Computed values

Q: What does a learned potential, harmonic, on a structure that the potential relaxed and DFT didn't give for MgZnO$_2$ (Pna2$_1$, orthorhombic)?
A: The lowest optical phonon at Γ (negative if imaginary) by a learned potential is 114 cm⁻¹, the highest phonon at Γ without the LO shift by a learned potential is 597 cm⁻¹, the lowest phonon among the waves that double the cell (negative if imaginary) by a learned potential is 85 cm⁻¹, the most imaginary phonon (negative, or 0 if there is none) by a learned potential is 0 cm⁻¹, the top of the phonon spectrum by a learned potential is 713 cm⁻¹ and the mean phonon frequency by a learned potential is 373 cm⁻¹.

Q: What does a learned potential, harmonic, on a structure that the potential relaxed and DFT didn't give for Ba24MnZr5O36 (P-3)?
A: The lowest optical phonon at Γ (negative if imaginary) by a learned potential is 49 cm⁻¹, the highest phonon at Γ without the LO shift by a learned potential is 590 cm⁻¹, the lowest phonon among the waves that double the cell (negative if imaginary) by a learned potential is 31 cm⁻¹, the most imaginary phonon (negative, or 0 if there is none) by a learned potential is 0 cm⁻¹, the top of the phonon spectrum by a learned potential is 590 cm⁻¹ and the mean phonon frequency by a learned potential is 241 cm⁻¹.

Task: estimate the a learned potential, harmonic, on a structure that the potential relaxed and DFT didn't result for Al$_2$Si$_2$O$_7$ (C2/c, monoclinic).
Answer: lowest optical phonon at Γ (negative if imaginary) by a learned potential 130 cm⁻¹, highest phonon at Γ without the LO shift by a learned potential 1148 cm⁻¹, lowest phonon among the waves that double the cell (negative if imaginary) by a learned potential 99 cm⁻¹, most imaginary phonon (negative, or 0 if there is none) by a learned potential 0 cm⁻¹, top of the phonon spectrum by a learned potential 1206 cm⁻¹ and mean phonon frequency by a learned potential 547 cm⁻¹

Task: estimate the a learned potential, harmonic, on a structure that the potential relaxed and DFT didn't result for MnIn$_{15}$Se$_{16}$S$_8$ (P1, triclinic).
Answer: lowest optical phonon at Γ (negative if imaginary) by a learned potential 14 cm⁻¹, highest phonon at Γ without the LO shift by a learned potential 371 cm⁻¹, lowest phonon among the waves that double the cell (negative if imaginary) by a learned potential -12 cm⁻¹, most imaginary phonon (negative, or 0 if there is none) by a learned potential -12 cm⁻¹ and top of the phonon spectrum by a learned potential 376 cm⁻¹

Task: estimate the a learned potential, harmonic, on a structure that the potential relaxed and DFT didn't result for Tb(SeO$_3$)F (P2$_1$/m, monoclinic).
Answer: lowest optical phonon at Γ (negative if imaginary) by a learned potential 43 cm⁻¹, highest phonon at Γ without the LO shift by a learned potential 879 cm⁻¹, lowest phonon among the waves that double the cell (negative if imaginary) by a learned potential 19 cm⁻¹ and top of the phonon spectrum by a learned potential 894 cm⁻¹

Task: estimate the a learned potential, harmonic, on a structure that the potential relaxed and DFT didn't result for Ca$_2$Mn$_3$O$_8$ (C2/m, monoclinic).
Answer: lowest optical phonon at Γ (negative if imaginary) by a learned potential 198 cm⁻¹, highest phonon at Γ without the LO shift by a learned potential 686 cm⁻¹, lowest phonon among the waves that double the cell (negative if imaginary) by a learned potential 83 cm⁻¹, most imaginary phonon (negative, or 0 if there is none) by a learned potential 0 cm⁻¹, top of the phonon spectrum by a learned potential 720 cm⁻¹ and mean phonon frequency by a learned potential 400 cm⁻¹

Q: What does a learned potential, harmonic, on a structure that the potential relaxed and DFT didn't give for Mo$_2$Si (I4/mcm, tetragonal)?
A: The lowest optical phonon at Γ (negative if imaginary) by a learned potential is 151 cm⁻¹, the highest phonon at Γ without the LO shift by a learned potential is 486 cm⁻¹, the lowest phonon among the waves that double the cell (negative if imaginary) by a learned potential is 124 cm⁻¹, the most imaginary phonon (negative, or 0 if there is none) by a learned potential is 0 cm⁻¹, the top of the phonon spectrum by a learned potential is 496 cm⁻¹ and the mean phonon frequency by a learned potential is 250 cm⁻¹.

Q: What does a learned potential, harmonic, on a structure that the potential relaxed and DFT didn't give for CsPbBr$_2$Cl (Cmcm, orthorhombic) (element: Cl)?
A: The lowest optical phonon at Γ (negative if imaginary) by a learned potential is 27 cm⁻¹, the highest phonon at Γ without the LO shift by a learned potential is 224 cm⁻¹, the lowest phonon among the waves that double the cell (negative if imaginary) by a learned potential is 18 cm⁻¹, the most imaginary phonon (negative, or 0 if there is none) by a learned potential is 0 cm⁻¹, the top of the phonon spectrum by a learned potential is 224 cm⁻¹ and the mean phonon frequency by a learned potential is 80 cm⁻¹.

Task: estimate the a learned potential, harmonic, on a structure that the potential relaxed and DFT didn't result for Cs2Te4O9 (I-42d).
Answer: lowest optical phonon at Γ (negative if imaginary) by a learned potential 20 cm⁻¹, highest phonon at Γ without the LO shift by a learned potential 812 cm⁻¹, lowest phonon among the waves that double the cell (negative if imaginary) by a learned potential -12 cm⁻¹, most imaginary phonon (negative, or 0 if there is none) by a learned potential -12 cm⁻¹ and top of the phonon spectrum by a learned potential 814 cm⁻¹

Q: What does a learned potential, harmonic, on a structure that the potential relaxed and DFT didn't give for Ga2GeSe (I-42d)?
A: The lowest optical phonon at Γ (negative if imaginary) by a learned potential is 67 cm⁻¹, the highest phonon at Γ without the LO shift by a learned potential is 303 cm⁻¹, the lowest phonon among the waves that double the cell (negative if imaginary) by a learned potential is 52 cm⁻¹, the most imaginary phonon (negative, or 0 if there is none) by a learned potential is 0 cm⁻¹, the top of the phonon spectrum by a learned potential is 310 cm⁻¹ and the mean phonon frequency by a learned potential is 167 cm⁻¹.

Q: What does a learned potential, harmonic, on a structure that the potential relaxed and DFT didn't give for ZnRhB$_4$C$_{16}$N$_{16}$ (C2/m, monoclinic)?
A: The lowest optical phonon at Γ (negative if imaginary) by a learned potential is 39 cm⁻¹, the highest phonon at Γ without the LO shift by a learned potential is 2339 cm⁻¹, the lowest phonon among the waves that double the cell (negative if imaginary) by a learned potential is 22 cm⁻¹, the most imaginary phonon (negative, or 0 if there is none) by a learned potential is 0 cm⁻¹, the top of the phonon spectrum by a learned potential is 2339 cm⁻¹ and the mean phonon frequency by a learned potential is 651 cm⁻¹.

Task: estimate the a learned potential, harmonic, on a structure that the potential relaxed and DFT didn't result for Li2BaTe2 (P-3m1).
Answer: lowest optical phonon at Γ (negative if imaginary) by a learned potential 72 cm⁻¹, highest phonon at Γ without the LO shift by a learned potential 318 cm⁻¹, lowest phonon among the waves that double the cell (negative if imaginary) by a learned potential 33 cm⁻¹, most imaginary phonon (negative, or 0 if there is none) by a learned potential 0 cm⁻¹, top of the phonon spectrum by a learned potential 357 cm⁻¹ and mean phonon frequency by a learned potential 157 cm⁻¹